{"compound": "(11-20) In2S3 surface", "space_group": "R-3c", "system": "13.1 Å slab", "method": "HSE12s", "EA [eV]": 5.48}
{"compound": "(11-20) Li2TiN2 surface", "space_group": "P-3m1", "system": "9.1 Å slab", "method": "GGA-PBEsol", "EA [eV]": 2.34}
{"compound": "(010) monoclinic wolframite ScNbO4 surface", "system": "5.7 Å slab", "method": "LDA", "EA [eV]": 4.13}
{"compound": "(100) Al3AsSb2 surface", "space_group": "I-4m2", "system": "10.6 Å slab", "method": "r²SCAN", "EA [eV]": 4.31}